DFT results

At the DFT-r2SCAN level, La16Al13 (P-62m, hexagonal) shows a N_5d(E_F) of La in states/(eV·La atom) of 0.88, a N_4f(E_F) of La in states/(eV·La atom) of 0.091 and a N_3p(E_F) of Al in states/(eV·Al atom) of 0.25. At the r2SCAN+rVV10 shifted to the HSE06 gap level, Cs2PrNdS4 (P2/m) (remark: 4f levels left out) shows a direct absorption onset at α = 1 μm⁻¹ of 3.35 eV, a calculated onset–gap separation (E_onset − E_gap) of 0.36 eV, a direct absorption onset at α = 10 μm⁻¹ of 3.52 eV, an α_direct at λ = 589 nm of 0.00 per μm and a photovoltaic efficiency limit of a 0.5 μm film from direct optical transitions of 1.8 %. At the r2SCAN+rVV10 level, C13H12N2O (P-1, triclinic) shows an atomic volume of 8.8 Å³/atom. According to r2SCAN+U, CaBiMnO5 (P21/c) has an electron band mass of 2.20 m_0. At the r2SCAN+rVV10 shifted to the HSE06 gap level, C12H14Cl4N4O2Pt (P-1) shows a n (λ = 589 nm, E at 29° to b) of 1.73, a n (λ = 589 nm, E at 27° to a) of 2.01 and a refractive index (589 nm, 14° from c) of 2.11. At the r2SCAN+rVV10 level, Gd10C4Cl17 (P-1) shows an a-axis electron effective mass of 1.5 m_0 and a m_e* (6° from [001]) of 5.9 m_0. According to r2SCAN+rVV10, Rb2AgSb (Cmcm, orthorhombic) has a hole mass along the b-axis of 2.4 m_0, an effective hole mass along the crystallographic c axis of 2.5 m_0 and an effective hole mass parallel to a of 6.8 m_0. At the r2SCAN+rVV10 level, AcI2Br (Cmcm, orthorhombic) shows a 6d orbital population per Ac atom (occupied states) of 1.8, a 5f orbital population per Ac atom (occupied states) of 0.5, a centre of gravity of the occupied Ac 5f states with respect to the top of the valence band of -2.14 eV, a 5p orbital population per I atom (occupied states) of 5.2, a centre of gravity of the occupied I 5p states with respect to the top of the valence band of -1.47 eV and a 4p orbital population per Br atom (occupied states) of 5.3.